* monoclinic Mg2ZrHfN4 [P2/m]: PET-OMat-S (machine-learned potential) (remark: without LO-TO splitting) ω_max(Γ) 641 cm⁻¹
* rhombohedral In13C2 [R-3m]: LDA electronic DOS in a window of about ±0.4 eV centered on the Fermi energy 0.334 states/eV per atom
* monoclinic In5BP4Sb2 [Cm]: MACE-MPA-0 (machine-learned potential) minimum optical phonon frequency ω_min at the Γ point (imaginary modes negative) -114.5 cm⁻¹
* monoclinic HfScCu2Si2 [P21/m]: PET-OMAD-S (machine-learned potential) (remark: without LO-TO splitting) ω_max(Γ) 370 cm⁻¹
* tetragonal VCrPt6 [P4/mmm]: PBEsol elastic modulus C13 207.9 GPa, elastic modulus C33 391.8 GPa, elastic modulus C44 147.5 GPa, maximum spin magnetic moment on a single atom 2.994 Bohr magnetons, ν_H 0.304, isotropic aggregate V_P 4.854 km s⁻¹
* cubic KPdF3 [Pm-3m]: AM05 electronic DOS in a window of about ±0.2 eV centered on the Fermi energy 0.264 states/eV per atom
* tetragonal CdHg4Te5 [I-4]: PBEsol formation energy -0.19 eV per atom
* C26H12Br4FeO2S12 [C2/c]: r2SCAN+D3(BJ) d_min(H–first shell) 1.079 Å, distance from hydrogen to the furthest atom in its first coordination sphere 1.083 Å
* orthorhombic CoAg5 [Cmmm]: HSE06 (remark: not the ground state) net spin moment 0.34 Bohr magnetons per atom
* Sc2GeO5 [C2/c]: AM05 calculated minimum direct band gap 4.353 eV
* tetragonal TiRu5Al4 [P4/mmm]: PET-OMat-S (machine-learned potential) atomic volume 13.8 A^3/atom
* PbMgSn2Se4 [Cmmm]: LDA atomic volume 25.3 A^3/atom
* tetragonal MnPt [P4/mmm]: AM05 (remark: doubtful: it includes the strain energy of another functional's geometry) formation energy -0.31 eV per atom
* monoclinic Ca2Pb3O8 [C2/m]: r2SCAN calculated minimum direct band gap 1.801 eV
* cubic LiZrNiIn [P-43m]: optB86b-vdW (remark: doubtful: it includes the strain energy of another functional's geometry) E − E(F-43m ordering) 174.6 meV atom⁻¹
* tetragonal HfTiNbSn [P4mm], +0.8% biaxial strain parallel to (001): PBEsol electronic DOS in a window of about ±0.2 eV centered on the Fermi energy 0.716 states/eV per atom, Fermi velocity averaged over the Fermi surface 3.592 10⁵ m/s, elastic strain energy 1.328 meV atom⁻¹, average in-plane stress (tensile positive) 1.557 GPa